Computed values

PBEsol on rescaled r2SCAN geometries gives (111) cleavage through a layer of substitutional Nb on Cu sites in Cu (copper) (Fm-3m) (4.52 Nb atoms/nm² (1 per 4 primitive surface cells), charge-neutral supercell, cleaved between atomic layers 2.06 Å apart) (remark: not checked against measurements; may be of another magnetic state) a change in work of separation per Nb solute atom vs. the undoped crystal, without surface relaxation of 0.01 eV, a critical stress σc for rigid cleavage, estimated at the r²SCAN peak-stress opening of 23.7 GPa and a peak traction change Δσ_max/σ_max,0 relative to the pure crystal (estimated at the r²SCAN peak opening) of -0.2 %. r2SCAN+rVV10 on rescaled PBEsol geometries gives (0001) cleavage through a layer of substitutional Nb on Co sites in Co (cobalt) (P63/mmc) (4.78 Nb atoms/nm² (1 per 4 primitive surface cells), charge-neutral supercell, cleaved between atomic layers 1.98 Å apart) (remark: not checked against measurements) a change in work of separation per Nb solute atom vs. the undoped crystal, without surface relaxation of -0.09 eV, a peak tensile stress in unrelaxed cleavage, approximated by the stress at PBEsol's peak-stress opening of 34.3 GPa and an estimated change in peak cohesive stress (σ_max − σ_max,pure)/σ_max,pure at the PBEsol peak-traction opening of -6.8 %.